r²SCAN gives K2ZnS2 [Ibam] a wavenumber of the lowest-lying optical phonon at the Brillouin zone centre (negative if imaginary) of 89.88 1/cm.
r²SCAN gives BeZnHgTe3 [Cc] a wavenumber of the lowest-lying optical phonon at the Brillouin zone centre (negative if imaginary) of 32.09 1/cm.
rev-vdW-DF2 predicts that KHSe [I4mm] has a wavenumber of the lowest-lying optical phonon at the Brillouin zone centre (negative if imaginary) of -165.0 1/cm.
r2SCAN+rVV10 gives Ga2CrS4 [P-3m1, trigonal] (remark: doubtful) a wavenumber of the lowest-lying optical phonon at the Brillouin zone centre (negative if imaginary) of -239.0 1/cm.
HSE predicts that VIr3 [P63/mmc] has a wavenumber of the lowest-lying optical phonon at the Brillouin zone centre (negative if imaginary) of 86.59 1/cm.
r²SCAN gives Na2YBiSe4 [P2/m] (on the lattice of Na2AcBiSe4) a wavenumber of the lowest-lying optical phonon at the Brillouin zone centre (negative if imaginary) of 27.91 1/cm.
HSE06+D3 predicts that SnCl3Br [Pmn21, orthorhombic] (at 3 gigapascals) has a wavenumber of the lowest-lying optical phonon at the Brillouin zone centre (negative if imaginary) of 40.69 1/cm.
GFN1-xTB (tight binding) predicts that Ge5Si3 [Pm, monoclinic] has a wavenumber of the lowest-lying optical phonon at the Brillouin zone centre (negative if imaginary) of 53.12 1/cm.